DFT results

When N at the Σ9 (114)[1-10] symmetric tilt grain boundary in bcc W (interstitial, 2.35 solute atoms per nm²) is calculated with LAK + Landauer transport (remark: the same calculation in r2SCAN missed its lab check on pure metals' clean boundaries; the functionals differ widely on the added resistance; may not be converged), the specific resistance added to the clean boundary's is 0.12 fΩ m², the specific resistance is 1.66 fΩ m², the mean electron reflection probability is 56.0 % and the Landauer conductance per area is 0.3369 ×10¹⁵ S/m².